Calculated properties

Compound, Symmetry, Theory, Frequency of the highest polar LO mode [cm-1]
Rb₂CuCl₃, No. 62, r2SCAN and r2SCAN+rVV10, 236
alpha-Mg₃Bi₂, -, r2SCAN and r2SCAN+rVV10, 243
Ba4NiSbO8, Cmmm, r2SCAN+U and HSE06, 640
WTeSe, No. 187, r2SCAN and r2SCAN+rVV10, 297
β-HfNI, -, r2SCAN and r2SCAN+rVV10, 664
Gd2O3, R-3c, r2SCAN and HSE06, 595
double perovskite NaLaFeWO₆, -, r2SCAN+U and HSE06, 892
AgSiF₅, No. 15, r2SCAN, 891
Mg3Ta6O11, P-3m1, r2SCAN, 726
FeAs4, C2/m, r2SCAN, 333
beta-K₂Hg₃Ge₂S₈, -, r2SCAN and r2SCAN+rVV10, 428
In3AlP4, P-43m, r2SCAN, 418